Compound & Space group & Case & Functional & Mean distance to the closest neighbouring atom [Å] & Slab thickness between the outermost nuclei [Å] & Smallest interatomic separation [Å] \\
\hline
SrSbO2Cl & P21/m & (010) surface, 8.3 Å film & HSE06 hybrid DFT & 2.249 & 6.780 & 1.909 \\